Simulation summary

Q: What does DFT-r2SCAN give for hexagonal Ti4ZrC2Se (No. 187)?
A: The average volume per atom is 14.6 Å³/atom.

Task: estimate the HISS result for tetragonal CaTl2Bi2 (No. 139).
Answer: average volume per atom 33.5 Å³/atom

Task: estimate the SevenNet-0 (machine-learned potential) result for monoclinic VAg5 (No. 10) (external pressure of 6 GPa).
Answer: average volume per atom 16.5 Å³/atom

Task: estimate the DFT-HSE06 result for monoclinic K2SrCd2Te4 (No. 12).
Answer: average volume per atom 37.1 Å³/atom